First-principles data

SevenNet-0 (machine-learned potential) gives Lu6WS12 (space group R-3, #148) a bulk modulus of 66 GPa.
r2SCAN+D3(BJ) gives Zn4Br7Cl (space group Fmm2, #42) a density of 4.260 g/cm³, an average nearest-neighbor distance ⟨dNN⟩ of 2.385 angstrom, a lattice parameter along the a axis of 7.620 angstrom, a length of lattice vector b of 7.668 angstrom, a c-axis lattice parameter of 22.85 angstrom and a mean Cl–neighbor distance (2 nearest neighbors) of 2.292 angstrom.
MS-B86bl gives YNbO4 (space group P2/c, #13) (remark: doubtful: it includes the strain energy of another functional's geometry) an E_form of -3.10 eV/atom.
BEEF-vdW predicts that Ni6InSn5 (space group R32) has a volume per atom of 18.0 Å³ per atom.
WC gives RbK2LaBr6 (space group R3) a theoretical E_gap of 4.30 eV.
rSCAN predicts that MgAl (space group P4/mmm) has a volume per atom of 18.9 Å³ per atom.
GGA-PBEsol predicts that foordite SnNb2O6 ((001) plane strained biaxially by -1.5%) (remark: without LO-TO splitting) has a highest-frequency Γ mode without LO–TO splitting of 887 1/cm.
GGA-PBEsol predicts that ZnGa2SnN4 (space group I-42m) has a bulk modulus of 167 GPa.
GGA-PBEsol predicts that MgBiO3 (space group R-3, #148) has a volume per atom of 13.5 Å³ per atom.
r²SCAN predicts that SiSn (space group P3m1, #156) has a volume per atom of 27.2 Å³ per atom.
PET-OMat-S (machine-learned potential) predicts that In4GaN5 (space group I-4) has a C44 of 90.25 GPa, a Poisson's ratio (Hill) of 0.286, a theoretical Vickers hardness (Hv, empirical model) of 9.553 GPa, an isotropic aggregate VP of 5.666 km s⁻¹, a polycrystalline transverse sound velocity of 3.102 km s⁻¹ and a θD^el of 416.4 K.
GGA-PBEsol predicts that Sr5MgO6 (space group C2/m, #12) ((100) plane strained biaxially by +3%) has an average in-plane stress (σxx + σyy)/2 (tensile > 0) of 5.277 GPa.
r²SCAN predicts that RbHCl2 (space group I4/mcm, #140) has a highest Γ-point phonon frequency of the simulation cell of 874.3 1/cm.
PET-OMAD-S (machine-learned potential) predicts that SnPbGe3Si3 (space group Pm, #6) (+2% (001) biaxial strain, out-of-plane dimension fixed) has an E_strain of 8.352 meV atom⁻¹ and an average in-plane stress (σxx + σyy)/2 (tensile > 0) of 2.596 GPa.
HSE gives NaBrF2 (space group P63/mmc, #194) (pressure: 16 GPa) a volume per atom of 13.8 Å³ per atom.
SevenNet-l3i5 (machine-learned potential) gives AgAuCuZn (space group Pmmm, #47) a bulk modulus of 115 GPa.
HSE gives LiTaRuGe (space group F-43m, #216) (in the LiTaRuSn lattice) a theoretical Eg (direct) of 2.067 eV.
r²SCAN predicts that HfTi4MoN6 (space group P4/mmm, #123) has a volume per atom of 10.0 Å³ per atom.
GGA-PBEsol predicts that double perovskite Ba2YSbO6 (space group Fm-3m, #225) has a min. optical phonon freq. at Γ (imag. as negative) of -62.59 1/cm.
GGA-PBEsol predicts that RbLiMgS2 (space group I-4m2, #119) (remark: without LO-TO splitting) has a highest-frequency Γ mode without LO–TO splitting of 408 1/cm.
HSE gives B3 AlP (strained +4.5% in shear between [110] and [001]) a theoretical Eg (direct) of 3.840 eV. When unstrained AlP (F-43m) is measured, the smallest direct gap is 3.62 eV.
GGA-PBEsol gives CoPS (space group Pmn21) (+2% uniaxial strain along [100], other dimensions held) a theoretical Eg (direct) of 1.015 eV.
r²SCAN gives ScMoSnN (space group P63mc, #186) a ρph(300 K) in the ab plane of 31.63 μΩ-cm, a ρph(300 K) along c of 53.07 μΩ-cm, an electron-phonon coupling strength λ of 0.510 and an electronic mean free path ℓ at 300 K of 5.582 nm.
PET-OMat-S (machine-learned potential) predicts that La3AuAl3Si2 (space group P-62m, #189) has an E_form of -0.64 eV/atom.